Computed values

| Formula | Symmetry | System | Method | Remark | Result |
|---|---|---|---|---|---|
| rock-salt lead(II) selenide | - | Ge(Pb) center, chemical potentials referenced to the elemental phases | rev-vdW-DF2 with HSE06 band edges | not checked against measurements | formation energy with Fermi level in mid gap 0.81 eV; most stable charge with Fermi level in mid gap 0.00 e |
| Ga7AlAs8 | F-43m, No. 216 | Sn(Ga) center, ordered alloy, Wyckoff position 4a, coordinated by 4 As at an average distance of 2.46 Å, chemical potentials referenced to the elemental phases | DFT-HSE06 | not checked against measurements | formation energy with Fermi level in mid gap 0.99 eV; most stable charge with Fermi level in mid gap 1 e; formation energy with Fermi level at valence band top (charge +1) 0.25 eV |